Simulation summary

EAM (force field) predicts that PtCu6Al (space group R-3m) has a lowest q = 0 optical phonon frequency ν_opt (minus sign if imaginary) of 76.36 1/cm.
Buckingham (force field) predicts that alpha-PbO2-type titania (uniaxially strained by +0.5% along [001]) has a lowest q = 0 optical phonon frequency ν_opt (minus sign if imaginary) of 225.1 1/cm.
PBE+D3(BJ) gives ordered Hf₀.₂₅Zr₀.₇₅Se₂ (space group P3̄m1, #164) a lowest q = 0 optical phonon frequency ν_opt (minus sign if imaginary) of 60.36 1/cm.
PBEsol predicts that CaZn2P2 (space group P-3m1) (+3% biaxial strain in the (10-10) plane, other dimensions held) has a lowest q = 0 optical phonon frequency ν_opt (minus sign if imaginary) of 81.69 1/cm.
MACE-MPA-0 (machine-learned potential) predicts that NbZr₂HfO₈ (space group I4̄, #82) has a lowest q = 0 optical phonon frequency ν_opt (minus sign if imaginary) of 89.55 1/cm.
PBEsol predicts that a sheet of SnS2 has a lowest q = 0 optical phonon frequency ν_opt (minus sign if imaginary) of 193.8 1/cm.
MACE-MPA-0+D3(BJ) (machine-learned potential) predicts that BiSb₃SeTe₅ (space group Cm, #8) has a lowest q = 0 optical phonon frequency ν_opt (minus sign if imaginary) of 26.90 1/cm.
SevenNet-l3i5 (machine-learned potential) predicts that ordered Ta₀.₅Nb₁.₅AsN (space group Pmm2, #25) (remark: doubtful: it relaxed to a cell whose proportions differ from the given one's by over 8%) has a lowest q = 0 optical phonon frequency ν_opt (minus sign if imaginary) of -52.18 1/cm.
PBEsol predicts that TaNbO5 (space group Pm) (+2.4% biaxial strain in the (001) plane, other dimensions held) has a lowest q = 0 optical phonon frequency ν_opt (minus sign if imaginary) of -328.5 1/cm.
PET-OMAD-S (machine-learned potential) predicts that a two-dimensional crystal of indium monosulfide has a lowest q = 0 optical phonon frequency ν_opt (minus sign if imaginary) of 32.22 1/cm.
LDA predicts that AlIn₂As₂Sb (space group Imm2, #44) (uniaxially strained by -1% along [001]) has a lowest q = 0 optical phonon frequency ν_opt (minus sign if imaginary) of 46.20 1/cm.
PBEsol gives a sheet of MoTe2 (-0.5% biaxial strain in its plane) a lowest q = 0 optical phonon frequency ν_opt (minus sign if imaginary) of 118.2 1/cm.
PET-OMat-S (machine-learned potential) predicts that beta-platinum(IV) oxide (-2.4% (001) biaxial strain) has a lowest q = 0 optical phonon frequency ν_opt (minus sign if imaginary) of 178.0 1/cm.
PET-MAD-S 1.6 (machine-learned potential) gives Cs₃Cl₂Br (space group P6̄m2, #187) a lowest q = 0 optical phonon frequency ν_opt (minus sign if imaginary) of 35.91 1/cm.
r²SCAN predicts that GaSc₅N₆ (space group P4/mmm, #123) has a lowest q = 0 optical phonon frequency ν_opt (minus sign if imaginary) of -112.5 1/cm.
MACE-MPA-0 (machine-learned potential) predicts that TiPd6Ge3Si3 (space group P3m1) (remark: not the ground state) has a lowest q = 0 optical phonon frequency ν_opt (minus sign if imaginary) of -106.2 1/cm.
PBE predicts that cubic sodium tantalum oxide (uniaxially strained by -1.5% along [001]) has a lowest q = 0 optical phonon frequency ν_opt (minus sign if imaginary) of -92.97 1/cm.
PBEsol predicts that GaAlSb2 (space group P3m1) (-1.5% biaxial strain in the (10-10) plane) has a lowest q = 0 optical phonon frequency ν_opt (minus sign if imaginary) of 29.71 1/cm.
PET-OMAD-S (machine-learned potential) predicts that ZnSiPAs (space group P3m1, #156) has a lowest q = 0 optical phonon frequency ν_opt (minus sign if imaginary) of 73.28 1/cm.
LDA predicts that Li5GaN2Te (space group P4/mmm) has a lowest q = 0 optical phonon frequency ν_opt (minus sign if imaginary) of 83.78 1/cm.
PBEsol gives cubic lead titanium oxide a lowest q = 0 optical phonon frequency ν_opt (minus sign if imaginary) of -147.0 1/cm and an average ε∞ of 8.635. As measured, PbTiO3 (P4mm) has an electronic permittivity of 7 (300 K).
SevenNet-l3i5 (machine-learned potential) predicts that NbPbO₃ (space group Pm3̄m, #221) has a lowest q = 0 optical phonon frequency ν_opt (minus sign if imaginary) of 45.10 1/cm.
SevenNet-0 (machine-learned potential) gives lithium hexafluoroaurate (space group R3̄, #148) (-1.6% (0001) biaxial strain) a lowest q = 0 optical phonon frequency ν_opt (minus sign if imaginary) of 91.43 1/cm.
PBE gives SiO2 (space group I41/amd) a lowest q = 0 optical phonon frequency ν_opt (minus sign if imaginary) of 332.6 1/cm and an average ε∞ of 3.256. Experiment gives SiO2 (amorphous) an electronic permittivity of 2.15 (high-frequency dielectric constant).